Calculated properties

[PBEsol ΔSCF on r2SCAN+rVV10 geometries] hydroxylated wurtzite ZnO(0001) with a bridging OH density of 5.6 × 10¹⁴ cm⁻², surface Zn atom (bonded to 4 O; 1.4 Å below the adsorbate-free surface's top heavy atom; one of 3 alike) beside intact adsorbed SiMe2(NMe2)2, adsorbed at an areal density of 0.92/nm² (remark: its lab check passed, but had no case like this; the slab has an unscreened polarization field; the slab's own field lowers the top's lines by roughly 0.2 eV against the substrate's; its calibration, in a metal, may not carry over; a bond of the surface opens): Zn 2p3/2 BE (vs. E_vac of the adsorbate-free surface, one-point calibration to experiment) = 1024.26 eV